## adsorbate-free α-Al2O3(0001), reaction Al* + 3 Hacac(g) → Al vacancy holding 3 H + Al(acac)3(g) at a top Al atom (originally bonded to 3 O), 1.37 nm^2 surface supercell
ωB97M-V//r2SCAN+rVV10 results
remark: r2SCAN+rVV10 missed its lab check on which materials etch
overall ΔE per removed atom: -3.21 eV

## RhSn2 (space group Cmce), r2SCAN structure, axes b < c < a
r2SCAN meta-GGA results
Fermi velocity averaged over the Fermi surface: 6.66 ×10⁵ m/s

## isolated neutral Mg–Br atom pair, lowest unrestricted SCF solution located
scalar-relativistic r2SCAN results
remark: the basis may hold a barely bound electron too tightly
difference between the numbers of majority- and minority-spin electrons at 0.6 Å: 1

## gas-phase dissociative ionization e⁻ + CrO2Me2 → Cr(O)Me2⁺ + O + 2 e⁻
PBE0-D3(BJ)//ωB97X-D3(BJ) results
remark: not checked against measurements; the double hybrid and the other functionals disagree
reaction threshold energy from thermochemistry at 0 K: 13.26 eV

## m-hafnium dioxide, vanadium on the Hf site, total spin moment of 1 μB in the 0 charge state and 2 μB in the -1 charge state
r2SCAN meta-GGA results
remark: the host also self-traps holes; such barriers missed their lab check, and real ones can be far lower
Marcus activation energy for hole capture by the defect in charge state -1: 0.29 eV

## TiF2* → TiF* + F* on N/Ti-terminated TiN(100)
RPBE//rev-vdW-DF2 results
remark: this method puts whole depositions too far uphill
reaction energy at infinite separation of the adsorbed species: 1.22 eV

## hydrogenated amorphous silicon, with 10% H (modelled as H12Si108), one NH3 molecule, at one cell's bottleneck, in a ring of 12 Si atoms, centred 2.25 Å from the nearest atom of the undisturbed glass, closest contact H to H 1.79 Å
PBE0-D3(BJ) on r2SCAN+rVV10 geometries results
remark: not checked against measurements; a learned potential made the glass; bonds of the glass change; for the intact gas, which may also react with the glass; another electronic state may be lower; a lower path may be missing; counted from a lower form of the glass
migration energy E_m (deepest site to the peak of the lowest-barrier path across the glass): 4.00 eV

## the aqueous cleavage of the Ga-O bond of Ga(OH)2(H2O)-OZn(OH)(H2O)2 (a cluster model of an oxide of In, Ga, Zn or Sn, such as IGZO or ITO) by OH⁻, 3 further explicit waters, etchant at 1 mol/L, hydrolysis
ωB97M-V/SMD//B3LYP-D4 results
remark: this method missed its lab check; the change with temperature is unreliable; the metal has fewer neighbors than in many solids, so may react far more easily than its film; the metal may hold too few waters; ωB97M-V's barriers on metals are below measured ones; forms with a further bridge, which can be much lower, were left out
Gibbs free energy of activation ΔG‡ at 80 °C for the greatest climb from the reactants or any previously reached minimum: 37.8 kJ/mol
log10 of the Eyring rate constant per bond (s⁻¹) at 80 °C and 1 M etchant: 7.3

## bare tetragonal W2N(001), of the β-Mo2N type, surface N atom (bonded to 6 W; 2.3 Å below the surface's top heavy atom; one of 8 alike)
r2SCAN+rVV10 results
remark: the surface is metastable, as it has a lower form
minimum N–W bond length: 2.01 Å
N-W bond length (max): 2.16 Å

## solid C11H23ClGeN2 (SMILES CC(C)[N]1C(C(C)(C)C)=[N+](C(C)C)[Ge-]1[Cl]), molecular crystal, C2/c, Z = 4 (primitive cell), ordered model of the disordered structure
rev-vdW-DF2 results
remark: this method missed its lab check on differences between like compounds; this functional's sublimation energies depend on the pseudopotentials
magnitude of the static lattice energy (vibrations neglected): 108.6 kJ/mol
estimated sublimation enthalpy ΔH_sub at 298 K (static ΔE_sub − 2RT): 103.7 kJ/mol
negative of the intermolecular lattice energy: 113.4 kJ/mol
conformational energy change from the in-crystal to the relaxed gas-phase geometry: -4.8 kJ/mol

## the second transition state in the aqueous cleavage of the Si-Si bond of Si(OH)3-SiH2CH3 (a cluster model of carbon-doped silicon) by OH⁻, 3 further explicit waters, etchant at 1 mol/L, associative path; at this point: Si-Si breaks and H transfer
ωB97M-V/SMD//B3LYP-D4 results
Si-Si Wiberg bond order (bond to the leaving group): 0.38
charge of the central Si in Knizia's intrinsic atomic orbital scheme: 1.77 e
intrinsic atomic orbital (IAO) charge of the departing silicon: 0.09 e

## gas-phase reaction Ta2Cl10 → 2 TaCl5
rev-vdW-DF2//PBE0-D3(BJ) results
remark: not checked against measurements
dissociation enthalpy ΔH_diss at 298 K: 45.0 kJ/mol

## CH3CHO(ads) → CH3CO(ads) + H(ads) on Ni-terminated δ-Ni2Si(100) (axes b < a < c)
r2SCAN+rVV10//rev-vdW-DF2 results
remark: the same calculation in rev-vdW-DF2 missed its lab check
E_TS − E_IS, with the adsorbed reactant as initial state: 0.05 eV
transition-state level on the energy profile, with the gas-phase reactant as zero: -1.04 eV

## S at the Σ7(321)[-111] symmetric tilt GB in fcc Ir, substituted for Ir, areal solute concentration 1.21 atoms/nm²
PBEsol + spin-orbit coupling + Landauer transport results
remark: the same calculation in r2SCAN missed its lab check on pure metals' clean boundaries; may not be converged
solute-induced increase in specific grain boundary resistance: 0.013 fΩ m²
ASR (area-specific resistance): 0.756 fΩ m²
1 − T̄ (T̄ = mean electron transmission probability): 59.1 %
areal Landauer conductance: 0.7822 ×10¹⁵ S/m²

## non-crystalline InGaZnO4, O atom (bonded to 2 Ga and 1 Zn at 1.83 to 1.96 Å), undefected host, quenched structure no. 8
r2SCAN meta-GGA results
remark: such values missed their lab check; a learned potential made the glass
¹⁷O NMR quadrupolar coupling parameter C_Q: 4.55 MHz
quadrupolar asymmetry: 0.49

## dissociation of CF3OCF3 into CF3OCF2 and F in the gas phase, parent molecule: bis(trifluoromethyl) ether
CCSD(T)//ωB97X-D3(BJ) results
remark: not checked against measurements
BDE at 0 K: 5.40 eV